Formula & Symmetry & System & Method & Remark & Smallest-magnitude principal value of the ⁹¹Zr hyperfine tensor [MHz] & Intermediate-magnitude principal value of the ⁹¹Zr hyperfine tensor [MHz] & Largest-magnitude principal value of the ⁹¹Zr hyperfine tensor [MHz] \\
\hline
monoclinic ZrO2 & No. 14 & Pd substituting for Zr (PdZr), charge +1, spin 1/2, about C1 symmetry, nucleus: Zr with 7 O at 2.05 to 2.36 Å, 2.36 Å from the atom with the most spin & HSE06 & hardly checked against measurements for such a metal; a lower, rearranged state exists; the isotropic part is numerically unsure by about 3 MHz; the isotropic part lacks core polarization & 6.32 & 6.83 & 7.77 \\